PET-MAD-S 1.6 (machine-learned potential) run on orthorhombic CO2Ta2W (Amm2) finished: average volume per atom = 10.9 A^3/atom